Relaxed structures from a DFT study of these cases:
- tetrakis(dimethylamido)hafnium adsorbed on a full inhibitor layer of (dimethylamino)trimethylsilane (bound by SiMe3(NMe2) + H* → SiC3H9* + C2H7N; 2.8 per nm²) on hydroxylated wurtzite ZnO(0001), with 5.6 bridging OH per nm²
- the reaction Hf(NMe2)4 → Hf(NMe2)3* + NMe2* (Hf(NMe2)4 = tetrakis(dimethylamido)hafnium) at a full inhibitor layer of (dimethylamino)trimethylsilane (bound by SiMe3(NMe2) + H* → SiC3H9* + C2H7N; 2.8 per nm²) on hydroxylated wurtzite ZnO(0001), with 5.6 bridging OH per nm²
- the reaction O-H* + Hf(NMe2)4 → O-Hf(NMe2)3* + HNMe2 (Hf(NMe2)4 = tetrakis(dimethylamido)hafnium) at a full inhibitor layer of (dimethylamino)trimethylsilane (bound by SiMe3(NMe2) + H* → SiC3H9* + C2H7N; 2.8 per nm²) on hydroxylated wurtzite ZnO(0001), with 5.6 bridging OH per nm²
- the reaction O-[C3H9Si]* + Hf(NMe2)4 → O-Hf(NMe2)3* + [C3H9Si]NMe2 (Hf(NMe2)4 = tetrakis(dimethylamido)hafnium) at a full inhibitor layer of (dimethylamino)trimethylsilane (bound by SiMe3(NMe2) + H* → SiC3H9* + C2H7N; 2.8 per nm²) on hydroxylated wurtzite ZnO(0001), with 5.6 bridging OH per nm²
- tetrakis(dimethylamido)hafnium adsorbed on a full inhibitor layer of (dimethylamino)trimethylsilane (bound by SiMe3(NMe2) + H* → SiC3H9* + C2H7N; 2.8 per nm²), less one molecule per cell, on hydroxylated wurtzite ZnO(0001), with 5.6 bridging OH per nm²
- the reaction O-H* + Hf(NMe2)4 → O-Hf(NMe2)3* + HNMe2 (Hf(NMe2)4 = tetrakis(dimethylamido)hafnium) at a full inhibitor layer of (dimethylamino)trimethylsilane (bound by SiMe3(NMe2) + H* → SiC3H9* + C2H7N; 2.8 per nm²), less one molecule per cell, on hydroxylated wurtzite ZnO(0001), with 5.6 bridging OH per nm²
- the reaction O-[C3H9Si]* + Hf(NMe2)4 → O-Hf(NMe2)3* + [C3H9Si]NMe2 (Hf(NMe2)4 = tetrakis(dimethylamido)hafnium) at a full inhibitor layer of (dimethylamino)trimethylsilane (bound by SiMe3(NMe2) + H* → SiC3H9* + C2H7N; 2.8 per nm²), less one molecule per cell, on hydroxylated wurtzite ZnO(0001), with 5.6 bridging OH per nm²
- the reaction Hf(NMe2)4 → Hf(NMe2)3* + NMe2* (Hf(NMe2)4 = tetrakis(dimethylamido)hafnium) at a full inhibitor layer of (dimethylamino)trimethylsilane (bound by SiMe3(NMe2) + H* → SiC3H9* + C2H7N; 2.8 per nm²), less one molecule per cell, on hydroxylated wurtzite ZnO(0001), with 5.6 bridging OH per nm²

They can include metastable forms and reference structures, such as a clean host or a free molecule. Learned potentials proposed many of the starting structures, and made any amorphous part.

A slab (C17H64HfN4O72Si3Zn64), relaxed in r2SCAN+rVV10 with the first 72 atoms held:
225
Lattice="12.9027 0 0 -6.4513 11.174 0 0 0 30" pbc="T T F"
H -0.041 1.796 6
H 6.411 1.796 6
H -1.653 4.59 6
H 4.798 4.59 6
H -3.266 7.383 6
H 3.185 7.383 6
H -4.879 10.177 6
H 1.572 10.177 6
O -0.044 1.796 6.964
O 3.194 1.811 6.997
O 6.407 1.796 6.964
O 9.645 1.811 6.997
O -1.657 4.589 6.964
O 1.581 4.605 6.997
O 4.794 4.589 6.964
O 8.033 4.605 6.997
O -3.27 7.383 6.964
O -0.032 7.398 6.997
O 3.182 7.383 6.964
O 6.42 7.398 6.997
O -4.883 10.176 6.964
O -1.644 10.192 6.997
O 1.569 10.176 6.964
O 4.807 10.192 6.997
Zn 4.696 0.817 7.592
Zn 11.148 0.817 7.592
Zn 1.662 0.919 7.625
Zn 8.113 0.919 7.625
Zn 3.084 3.61 7.592
Zn 9.535 3.61 7.592
Zn 0.049 3.712 7.625
Zn 6.5 3.712 7.625
Zn 1.471 6.404 7.592
Zn 7.922 6.404 7.592
Zn -1.564 6.506 7.625
Zn 4.887 6.506 7.625
Zn -0.142 9.197 7.592
Zn 6.309 9.197 7.592
Zn -3.177 9.299 7.625
Zn 3.275 9.299 7.625
O 1.54 0.836 9.559
O 7.991 0.836 9.559
O 4.808 0.884 9.586
O 11.26 0.884 9.586
O -0.073 3.629 9.559
O 6.379 3.629 9.559
O 3.196 3.677 9.586
O 9.647 3.677 9.586
O -1.686 6.423 9.559
O 4.766 6.423 9.559
O 1.583 6.471 9.586
O 8.034 6.471 9.586
O -3.298 9.216 9.559
O 3.153 9.216 9.559
O -0.03 9.264 9.586
O 6.421 9.264 9.586
Zn 3.163 1.796 10.166
Zn 9.615 1.796 10.166
Zn 1.551 4.59 10.166
Zn 8.002 4.59 10.166
Zn -0.062 7.383 10.166
Zn 6.389 7.383 10.166
Zn -1.675 10.177 10.166
Zn 4.776 10.177 10.166
Zn -0.034 1.787 10.272
Zn 6.417 1.787 10.272
Zn -1.647 4.58 10.272
Zn 4.804 4.58 10.272
Zn -3.26 7.374 10.272
Zn 3.191 7.374 10.272
Zn -4.873 10.168 10.272
Zn 1.578 10.168 10.272
O 3.182 1.783 12.118
O 9.612 1.786 12.134
O 1.532 4.54 12.122
O -0.077 7.341 12.133
O 6.392 7.358 12.119
O -0.07 1.808 12.212
O 6.413 1.816 12.224
O 4.845 4.587 12.216
O 7.957 4.57 12.162
O -3.27 7.412 12.23
O 3.156 7.398 12.219
O -4.874 10.143 12.208
O 1.604 10.118 12.195
O -1.697 10.201 12.157
O 4.753 10.189 12.18
O -1.644 4.6 12.268
Zn 1.569 0.864 12.732
Zn 9.575 3.644 12.745
Zn 3.181 3.661 12.71
Zn -0.068 9.229 12.696
Zn 6.37 9.213 12.731
Zn 8.018 0.818 12.79
Zn 4.786 0.89 12.836
Zn 11.21 0.882 12.85
Zn 1.545 6.398 12.772
Zn 7.998 6.44 12.789
Zn 4.785 6.466 12.816
Zn -0.007 3.638 12.924
Zn -1.67 6.497 12.885
Zn -3.255 9.264 12.925
Zn 6.405 3.638 12.994
Zn 3.194 9.235 12.973
O 3.235 3.652 14.632
O -0.126 9.172 14.623
O 8.043 0.683 14.697
O 1.59 0.848 14.657
O 9.581 3.671 14.721
O 1.482 6.255 14.7
O 4.754 6.519 14.747
O 8.016 6.451 14.735
O 6.397 9.159 14.684
O 4.768 0.976 14.808
O 11.208 0.978 14.828
O -0.056 3.624 14.937
O -1.706 6.501 14.911
O -3.269 9.336 14.927
O 6.371 3.609 15.023
O 3.248 9.236 14.972
Zn -1.696 4.588 15.073
Zn 3.102 1.86 15.288
Zn 0.032 7.376 15.329
Zn -4.994 10.207 15.325
Zn 9.521 1.794 15.371
Zn 4.716 4.669 15.397
Zn 6.39 7.343 15.408
Zn 4.895 10.25 15.352
Zn -1.557 10.27 15.353
Zn 8.007 4.628 15.513
Zn 3.02 7.262 15.515
Zn 1.453 10.016 15.535
Zn 6.567 1.633 15.596
Zn 0.076 1.723 15.599
Zn 1.695 4.454 15.597
Zn -3.413 7.414 15.585
O 6.441 11.029 16.608
O 3.245 5.468 16.658
O 1.394 8.123 16.738
O -0.081 10.973 16.66
O 1.732 2.649 16.846
O 8.455 2.118 17.002
O 8.582 4.965 17.342
O 6.48 7.02 17.325
H -1.39 7.657 17.315
H 3.666 0.401 17.421
H -2.759 9.607 17.446
H 4.642 1.865 17.545
H -0.09 5.742 17.504
H 4.182 11.006 17.493
H 8.654 4.04 17.621
H 3.298 5.426 17.616
N -3.499 7.622 17.587
H -4.526 9.46 17.65
H -0.137 10.938 17.619
H 6.452 10.958 17.568
H 6.574 3.582 17.728
H -2.109 6.068 17.702
H 5.596 6.978 17.706
H 2.585 10.293 17.796
C -2.164 7.135 17.914
C -3.56 9.032 17.943
C 3.874 1.272 18.048
H 11.334 2.567 18.007
H 5.029 4.388 18.028
C 3.329 10.997 18.181
Si 2.28 2.216 18.338
H 1.33 5.171 18.341
Si 1.31 7.651 18.313
Si 9.107 1.562 18.394
C 0.552 5.929 18.369
H 3.759 8.045 18.402
C 5.912 3.932 18.524
H 6.117 9.035 18.502
C 10.589 2.642 18.812
H 1.347 0.008 18.944
H 10.332 3.699 18.919
Hf 7.9 6.363 18.907
H -0.601 9.19 18.903
H 4.313 0.893 18.977
H -1.892 7.29 18.958
H -3.451 9.204 19.022
H 0.091 1.253 19.106
H 5.534 3.049 19.053
C 3.029 7.585 19.072
H 3.7 10.589 19.127
C 1.151 1.036 19.245
H 3.209 4.397 19.307
H -0.055 5.741 19.259
H 3.379 6.579 19.317
C 0.352 8.893 19.343
N 6.586 4.822 19.422
H 6.998 0.922 19.544
H 0.961 9.789 19.493
C 2.604 3.547 19.615
C 6.181 8.995 19.593
H 11.078 2.332 19.739
C 7.867 1.54 19.789
H 7.503 2.547 20.003
N 7.046 7.926 20.037
H 3.065 8.155 20.003
H 5.16 8.878 19.985
H 6.527 9.972 19.961
H 1.68 3.92 20.057
H 1.35 1.085 20.319
H 0.141 8.484 20.336
H 3.166 3.053 20.416
N 9.24 5.972 20.475
H 8.314 1.136 20.701
C 5.91 4.881 20.703
H 4.923 5.37 20.653
H -2.984 7.959 20.696
H 8.713 3.966 20.792
H -1.757 6.723 21.046
H 5.744 3.869 21.111
C -2.832 6.964 21.121
C 9.328 4.744 21.238
H 10.362 4.37 21.302
H 6.504 5.434 21.43
C 7.097 8.015 21.486
H 7.539 8.97 21.821
H 7.681 7.205 21.916
H 6.085 7.972 21.923
H -3.053 7.038 22.198
H 8.987 4.894 22.278

A slab (C9H40O72Si3Zn64), relaxed in r2SCAN+rVV10 with the first 72 atoms held:
188
Lattice="12.9027 0 0 -6.4513 11.174 0 0 0 27.5" pbc="T T F"
H -0.041 1.796 6
H 6.411 1.796 6
H -1.653 4.59 6
H 4.798 4.59 6
H -3.266 7.383 6
H 3.185 7.383 6
H -4.879 10.177 6
H 1.572 10.177 6
O -0.044 1.796 6.964
O 3.194 1.811 6.997
O 6.407 1.796 6.964
O 9.645 1.811 6.997
O -1.657 4.589 6.964
O 1.581 4.605 6.997
O 4.794 4.589 6.964
O 8.033 4.605 6.997
O -3.27 7.383 6.964
O -0.032 7.398 6.997
O 3.182 7.383 6.964
O 6.42 7.398 6.997
O -4.883 10.176 6.964
O -1.644 10.192 6.997
O 1.569 10.176 6.964
O 4.807 10.192 6.997
Zn 4.696 0.817 7.592
Zn 11.148 0.817 7.592
Zn 1.662 0.919 7.625
Zn 8.113 0.919 7.625
Zn 3.084 3.61 7.592
Zn 9.535 3.61 7.592
Zn 0.049 3.712 7.625
Zn 6.5 3.712 7.625
Zn 1.471 6.404 7.592
Zn 7.922 6.404 7.592
Zn -1.564 6.506 7.625
Zn 4.887 6.506 7.625
Zn -0.142 9.197 7.592
Zn 6.309 9.197 7.592
Zn -3.177 9.299 7.625
Zn 3.275 9.299 7.625
O 1.54 0.836 9.559
O 7.991 0.836 9.559
O 4.808 0.884 9.586
O 11.26 0.884 9.586
O -0.073 3.629 9.559
O 6.379 3.629 9.559
O 3.196 3.677 9.586
O 9.647 3.677 9.586
O -1.686 6.423 9.559
O 4.766 6.423 9.559
O 1.583 6.471 9.586
O 8.034 6.471 9.586
O -3.298 9.216 9.559
O 3.153 9.216 9.559
O -0.03 9.264 9.586
O 6.421 9.264 9.586
Zn 3.163 1.796 10.166
Zn 9.615 1.796 10.166
Zn 1.551 4.59 10.166
Zn 8.002 4.59 10.166
Zn -0.062 7.383 10.166
Zn 6.389 7.383 10.166
Zn -1.675 10.177 10.166
Zn 4.776 10.177 10.166
Zn -0.034 1.787 10.272
Zn 6.417 1.787 10.272
Zn -1.647 4.58 10.272
Zn 4.804 4.58 10.272
Zn -3.26 7.374 10.272
Zn 3.191 7.374 10.272
Zn -4.873 10.168 10.272
Zn 1.578 10.168 10.272
O 3.147 1.763 12.127
O 9.606 1.77 12.128
O 1.5 4.539 12.132
O 7.954 4.541 12.133
O -0.059 7.353 12.126
O 6.395 7.353 12.125
O -0.056 1.815 12.234
O 6.395 1.819 12.232
O -1.628 4.611 12.229
O 4.821 4.61 12.23
O -3.27 7.4 12.228
O 3.182 7.403 12.232
O -4.848 10.127 12.198
O 1.608 10.13 12.198
O -1.71 10.199 12.16
O 4.737 10.196 12.165
Zn 3.155 3.649 12.679
Zn 9.609 3.655 12.684
Zn -0.074 9.239 12.675
Zn 6.375 9.237 12.686
Zn 1.551 0.82 12.8
Zn 8.006 0.827 12.789
Zn 4.764 0.888 12.83
Zn 11.217 0.884 12.835
Zn 1.556 6.402 12.75
Zn 8.008 6.404 12.759
Zn -1.656 6.484 12.873
Zn 4.8 6.485 12.868
Zn -0.055 3.655 12.983
Zn 6.399 3.659 12.981
Zn -3.255 9.242 12.97
Zn 3.194 9.242 12.979
O 3.194 3.622 14.605
O 9.654 3.636 14.611
O -0.097 9.219 14.601
O 6.341 9.215 14.611
O 1.557 0.694 14.733
O 8.019 0.712 14.719
O 1.544 6.293 14.688
O 7.994 6.296 14.693
O 4.742 0.985 14.816
O 11.194 0.976 14.823
O 4.818 6.563 14.847
O -1.633 6.564 14.851
O -0.115 3.657 15.006
O 6.338 3.664 15.004
O 3.22 9.245 14.999
O -3.208 9.252 14.97
Zn 3.047 1.813 15.276
Zn 9.507 1.825 15.273
Zn 4.67 4.664 15.336
Zn 0.063 7.407 15.263
Zn 6.51 7.402 15.287
Zn -1.57 10.264 15.339
Zn -1.774 4.671 15.354
Zn 4.873 10.257 15.36
Zn 1.664 4.464 15.524
Zn 8.122 4.472 15.537
Zn -5.009 10.033 15.526
Zn 1.437 10.049 15.516
Zn 0.057 1.69 15.57
Zn 6.512 1.7 15.553
Zn -3.409 7.287 15.574
Zn 3.038 7.281 15.552
O 3.216 5.415 16.667
O 9.665 5.43 16.687
O 7.855 8.184 16.682
O -0.134 11.016 16.669
O 6.29 11.002 16.705
O 1.761 2.545 16.778
O 8.221 2.563 16.771
O 1.336 8.138 16.762
H 3.261 5.271 17.616
H 9.71 5.308 17.639
H 7.751 8.126 17.635
H -0.193 10.872 17.617
H 6.235 10.888 17.658
H 3.837 0.463 17.757
H 10.3 0.48 17.773
H -0.751 6.074 17.813
H 0.809 5.246 17.909
H -4.173 10.822 17.945
H 2.285 10.837 17.91
C 9.363 0.449 18.344
Si 2.067 2.117 18.325
Si 8.52 2.13 18.317
Si 1.049 7.714 18.313
C 2.916 0.438 18.354
C 0.2 6.035 18.361
H 4.138 3.49 18.572
H 10.597 3.494 18.582
H -1.04 9.057 18.596
H 3.403 7.047 18.839
H -0.29 1.474 18.888
H 6.157 1.493 18.856
C 3.237 3.322 19.169
C 9.693 3.322 19.173
C -0.12 8.911 19.17
C 0.494 2.084 19.342
C 6.938 2.099 19.321
C 2.645 7.689 19.295
H 3.064 8.699 19.342
H 0.344 9.888 19.339
H 3.203 0.141 19.368
H 9.619 0.142 19.363
H 0.092 3.095 19.443
H 6.538 3.112 19.424
H 2.757 4.287 19.36
H 9.215 4.287 19.37
H -0.034 5.726 19.384
H 3.562 2.93 20.137
H 10.012 2.921 20.14
H -0.409 8.526 20.152
H 7.107 1.713 20.33
H 2.487 7.349 20.322
H 0.676 1.703 20.35

A slab (C9H40O72Si3Zn64), relaxed in r2SCAN+rVV10 with the first 72 atoms held:
188
Lattice="12.9027 0 0 -6.4513 11.174 0 0 0 27.5" pbc="T T F"
H -0.041 1.796 6
H 6.411 1.796 6
H -1.653 4.59 6
H 4.798 4.59 6
H -3.266 7.383 6
H 3.185 7.383 6
H -4.879 10.177 6
H 1.572 10.177 6
O -0.044 1.796 6.964
O 3.194 1.811 6.997
O 6.407 1.796 6.964
O 9.645 1.811 6.997
O -1.657 4.589 6.964
O 1.581 4.605 6.997
O 4.794 4.589 6.964
O 8.033 4.605 6.997
O -3.27 7.383 6.964
O -0.032 7.398 6.997
O 3.182 7.383 6.964
O 6.42 7.398 6.997
O -4.883 10.176 6.964
O -1.644 10.192 6.997
O 1.569 10.176 6.964
O 4.807 10.192 6.997
Zn 4.696 0.817 7.592
Zn 11.148 0.817 7.592
Zn 1.662 0.919 7.625
Zn 8.113 0.919 7.625
Zn 3.084 3.61 7.592
Zn 9.535 3.61 7.592
Zn 0.049 3.712 7.625
Zn 6.5 3.712 7.625
Zn 1.471 6.404 7.592
Zn 7.922 6.404 7.592
Zn -1.564 6.506 7.625
Zn 4.887 6.506 7.625
Zn -0.142 9.197 7.592
Zn 6.309 9.197 7.592
Zn -3.177 9.299 7.625
Zn 3.275 9.299 7.625
O 1.54 0.836 9.559
O 7.991 0.836 9.559
O 4.808 0.884 9.586
O 11.26 0.884 9.586
O -0.073 3.629 9.559
O 6.379 3.629 9.559
O 3.196 3.677 9.586
O 9.647 3.677 9.586
O -1.686 6.423 9.559
O 4.766 6.423 9.559
O 1.583 6.471 9.586
O 8.034 6.471 9.586
O -3.298 9.216 9.559
O 3.153 9.216 9.559
O -0.03 9.264 9.586
O 6.421 9.264 9.586
Zn 3.163 1.796 10.166
Zn 9.615 1.796 10.166
Zn 1.551 4.59 10.166
Zn 8.002 4.59 10.166
Zn -0.062 7.383 10.166
Zn 6.389 7.383 10.166
Zn -1.675 10.177 10.166
Zn 4.776 10.177 10.166
Zn -0.034 1.787 10.272
Zn 6.417 1.787 10.272
Zn -1.647 4.58 10.272
Zn 4.804 4.58 10.272
Zn -3.26 7.374 10.272
Zn 3.191 7.374 10.272
Zn -4.873 10.168 10.272
Zn 1.578 10.168 10.272
O 3.168 1.769 12.11
O 9.633 1.769 12.145
O 1.503 4.56 12.139
O -0.028 7.364 12.125
O 6.402 7.354 12.12
O -0.089 1.819 12.234
O 6.4 1.816 12.233
O -1.62 4.597 12.225
O 4.832 4.566 12.202
O 7.964 4.581 12.169
O 3.165 7.425 12.198
O -4.842 10.129 12.206
O 1.591 10.15 12.193
O -1.725 10.187 12.176
O 4.75 10.201 12.159
O -3.289 7.379 12.272
Zn 1.549 0.855 12.717
Zn 3.153 3.653 12.669
Zn 9.612 3.653 12.693
Zn -0.068 9.245 12.691
Zn 6.365 9.233 12.687
Zn 8.022 0.838 12.796
Zn 4.768 0.887 12.832
Zn 1.588 6.417 12.808
Zn -1.617 6.473 12.813
Zn 4.771 6.459 12.761
Zn 11.22 0.851 12.923
Zn 7.961 6.423 12.868
Zn -0.037 3.653 12.982
Zn 6.408 3.654 12.981
Zn -3.261 9.234 12.963
Zn 3.191 9.256 12.965
O 1.572 0.798 14.636
O 3.186 3.613 14.584
O 9.665 3.667 14.629
O -0.133 9.234 14.62
O 6.426 9.2 14.609
O 8.025 0.755 14.727
O 1.627 6.344 14.743
O 4.736 6.445 14.671
O 4.729 0.966 14.818
O -1.539 6.545 14.79
O 11.216 0.894 14.929
O 7.898 6.423 14.875
O 3.174 9.295 14.918
O -0.073 3.661 15.013
O 6.362 3.658 15.008
O -3.264 9.211 15.083
Zn 3.065 1.838 15.3
Zn 9.545 1.825 15.291
Zn 4.669 4.632 15.323
Zn -1.723 4.662 15.338
Zn 0.144 7.434 15.282
Zn 6.257 7.409 15.341
Zn -4.988 10.176 15.342
Zn -3.284 7.224 15.392
Zn -1.576 10.271 15.383
Zn 1.708 4.511 15.524
Zn 1.445 10.071 15.497
Zn 0.07 1.693 15.572
Zn 6.512 1.708 15.551
Zn 8.129 4.481 15.584
Zn 4.901 10.085 15.568
Zn 3.194 7.359 15.679
O 3.271 5.353 16.693
O -3.18 5.521 16.661
O 4.955 8.213 16.728
O 6.523 10.969 16.694
O -0.129 11.06 16.679
O 1.804 2.503 16.798
O 8.282 2.628 16.784
O 1.338 8.207 16.798
H 3.332 5.148 17.629
H -3.098 5.472 17.617
H -0.147 10.921 17.629
H 6.577 10.851 17.646
H 5.045 8.178 17.684
H 3.964 0.517 17.825
H 10.376 0.537 17.781
H -0.74 6.12 17.784
H 0.828 5.31 17.912
H -4.007 10.793 17.905
H 2.354 10.906 17.89
C 9.432 0.508 18.341
Si 2.105 2.073 18.343
Si 8.599 2.196 18.326
Si 1.043 7.766 18.34
C 3.017 0.426 18.373
C 0.195 6.085 18.357
H 10.679 3.559 18.546
H -1.045 9.111 18.643
H 4.162 3.453 18.666
H -0.261 1.4 18.87
H 6.252 1.539 18.907
H 3.34 6.99 18.906
C 3.233 3.293 19.221
C 9.786 3.392 19.155
C -0.119 8.962 19.209
C 0.518 2.004 19.339
C 7.03 2.167 19.349
H 9.31 4.359 19.345
C 2.629 7.701 19.335
H 3.106 8.685 19.34
H 3.269 0.111 19.391
H 9.674 0.187 19.359
H 0.114 3.015 19.447
H 6.617 3.177 19.431
H 2.745 4.26 19.379
H -0.061 5.762 19.371
H 0.348 9.939 19.371
H 10.121 3.005 20.122
H 3.513 2.912 20.207
H -0.399 8.58 20.195
H 0.69 1.613 20.346
H 7.214 1.807 20.365
H 2.446 7.413 20.374

A slab (C17H64HfN4O72Si3Zn64), relaxed in r2SCAN+rVV10 with the first 72 atoms held:
225
Lattice="12.9027 0 0 -6.4513 11.174 0 0 0 30" pbc="T T F"
H -0.041 1.796 6
H 6.411 1.796 6
H -1.653 4.59 6
H 4.798 4.59 6
H -3.266 7.383 6
H 3.185 7.383 6
H -4.879 10.177 6
H 1.572 10.177 6
O -0.044 1.796 6.964
O 3.194 1.811 6.997
O 6.407 1.796 6.964
O 9.645 1.811 6.997
O -1.657 4.589 6.964
O 1.581 4.605 6.997
O 4.794 4.589 6.964
O 8.033 4.605 6.997
O -3.27 7.383 6.964
O -0.032 7.398 6.997
O 3.182 7.383 6.964
O 6.42 7.398 6.997
O -4.883 10.176 6.964
O -1.644 10.192 6.997
O 1.569 10.176 6.964
O 4.807 10.192 6.997
Zn 4.696 0.817 7.592
Zn 11.148 0.817 7.592
Zn 1.662 0.919 7.625
Zn 8.113 0.919 7.625
Zn 3.084 3.61 7.592
Zn 9.535 3.61 7.592
Zn 0.049 3.712 7.625
Zn 6.5 3.712 7.625
Zn 1.471 6.404 7.592
Zn 7.922 6.404 7.592
Zn -1.564 6.506 7.625
Zn 4.887 6.506 7.625
Zn -0.142 9.197 7.592
Zn 6.309 9.197 7.592
Zn -3.177 9.299 7.625
Zn 3.275 9.299 7.625
O 1.54 0.836 9.559
O 7.991 0.836 9.559
O 4.808 0.884 9.586
O 11.26 0.884 9.586
O -0.073 3.629 9.559
O 6.379 3.629 9.559
O 3.196 3.677 9.586
O 9.647 3.677 9.586
O -1.686 6.423 9.559
O 4.766 6.423 9.559
O 1.583 6.471 9.586
O 8.034 6.471 9.586
O -3.298 9.216 9.559
O 3.153 9.216 9.559
O -0.03 9.264 9.586
O 6.421 9.264 9.586
Zn 3.163 1.796 10.166
Zn 9.615 1.796 10.166
Zn 1.551 4.59 10.166
Zn 8.002 4.59 10.166
Zn -0.062 7.383 10.166
Zn 6.389 7.383 10.166
Zn -1.675 10.177 10.166
Zn 4.776 10.177 10.166
Zn -0.034 1.787 10.272
Zn 6.417 1.787 10.272
Zn -1.647 4.58 10.272
Zn 4.804 4.58 10.272
Zn -3.26 7.374 10.272
Zn 3.191 7.374 10.272
Zn -4.873 10.168 10.272
Zn 1.578 10.168 10.272
O 3.184 1.778 12.146
O 1.542 4.54 12.114
O -0.046 7.326 12.132
O 6.391 7.347 12.109
O -1.675 10.184 12.14
O -0.083 1.798 12.203
O 6.45 1.83 12.209
O 9.615 1.8 12.151
O 4.822 4.582 12.229
O 7.942 4.584 12.163
O -3.28 7.419 12.244
O 3.174 7.385 12.225
O 1.616 10.111 12.193
O -4.887 10.162 12.207
O 4.747 10.195 12.179
O -1.681 4.602 12.257
Zn -0.046 9.215 12.693
Zn 6.357 9.197 12.721
Zn 8.029 0.807 12.796
Zn 1.541 0.872 12.751
Zn 4.84 0.878 12.761
Zn 3.168 3.672 12.753
Zn 9.54 3.655 12.773
Zn 1.573 6.384 12.802
Zn 7.973 6.439 12.835
Zn -1.657 6.498 12.839
Zn 11.206 0.88 12.872
Zn -0.018 3.646 12.867
Zn 4.805 6.467 12.862
Zn -3.26 9.293 12.883
Zn 6.397 3.648 13.008
Zn 3.203 9.22 12.983
O -0.114 9.148 14.614
O 8.052 0.639 14.701
O 1.559 0.884 14.701
O 4.888 0.947 14.731
O 3.168 3.606 14.707
O 1.53 6.21 14.731
O 6.389 9.123 14.65
O -0.098 3.651 14.818
O 9.522 3.717 14.776
O 4.802 6.504 14.79
O 8.016 6.465 14.78
O 11.195 0.98 14.859
O -1.661 6.512 14.875
O -3.266 9.42 14.89
Zn 3.206 1.751 15.04
O 6.333 3.611 15.008
Zn -1.713 4.592 15.018
O 3.253 9.201 14.979
Zn 9.491 1.81 15.337
Zn 0.086 7.353 15.308
Zn -5.045 10.206 15.302
Zn -1.527 10.265 15.345
Zn 4.679 4.652 15.423
Zn -3.329 7.484 15.354
Zn 4.898 10.215 15.362
Zn 1.46 9.988 15.54
Zn 6.613 1.646 15.65
Zn 0.012 1.773 15.641
Zn 7.94 4.655 15.609
Zn 3.062 7.222 15.561
Zn 6.38 7.369 15.598
Zn 1.613 4.397 15.682
O 6.418 10.929 16.604
O 3.256 5.428 16.712
O 1.37 8.126 16.743
O -0.145 10.948 16.688
O 8.274 2.14 16.922
O 1.083 2.831 17.019
H 2.816 0.339 17.203
H 3.939 1.717 17.28
H -0.129 5.699 17.411
N -3.486 7.632 17.372
H 4.018 10.99 17.4
H 5.843 3.723 17.492
O 7.93 4.995 17.534
H 8.509 7.176 17.516
O 6.56 7.361 17.47
H 6.405 10.727 17.545
H -2.455 5.837 17.649
H -4.506 9.441 17.62
H -0.189 10.854 17.644
H 11.295 2.529 17.699
H 3.452 5.489 17.653
H -1.463 7.311 17.666
H -2.725 9.57 17.657
C 3.191 1.146 17.842
H 2.419 10.356 17.837
H 8.057 4.093 17.854
C -2.406 6.872 17.984
C -3.583 8.965 17.958
C 3.204 11.059 18.129
H 4.251 3.547 18.242
Si 9.038 1.648 18.284
H 10.253 3.809 18.316
H 1.255 5.161 18.322
C 0.468 5.909 18.304
Si 1.233 7.628 18.308
Si 1.706 2.175 18.379
C 5.328 3.527 18.441
C 10.54 2.766 18.458
H 3.724 7.8 18.479
H 3.73 0.676 18.671
H 5.571 2.49 18.724
H -0.445 0.95 18.937
H -0.767 9.085 18.86
H 5.758 9.205 18.947
Hf 6.762 6.254 19.063
H -2.469 6.89 19.073
C 2.9 7.53 19.145
H -3.608 8.914 19.052
H 3.613 10.7 19.077
H -0.181 5.719 19.164
C 0.582 0.976 19.3
C 0.195 8.834 19.311
H -5.468 11.134 19.258
H 11.034 2.693 19.43
N 5.762 4.468 19.438
H 2.771 4.247 19.46
H 3.124 6.534 19.539
H 0.755 9.761 19.473
H 7.147 0.976 19.738
C 2.157 3.39 19.731
C 7.945 1.724 19.793
H 7.473 2.7 19.919
H 8.9 4.266 20.032
H 2.959 8.211 19.997
C 5.684 9.039 20.025
H 1.243 3.765 20.199
N 8.45 6.292 20.332
N 5.872 7.647 20.33
H -0.011 8.415 20.3
H 0.535 1.241 20.359
H 4.702 9.412 20.366
H 2.706 2.832 20.496
H -2.598 5.243 20.472
H 6.43 9.671 20.537
C 9.218 5.111 20.639
H 8.528 1.512 20.693
C 5.388 4.083 20.791
H 5.377 2.988 20.894
H -4.638 8.265 21.023
H 4.402 4.448 21.107
H -2.979 7.629 21.08
C -4.048 7.366 21.205
H 6.122 4.458 21.511
H 9.107 4.818 21.698
C 5.646 7.441 21.742
H 4.585 7.585 22.011
H 5.933 6.437 22.053
H 8.736 7.099 22.269
H 6.224 8.151 22.356
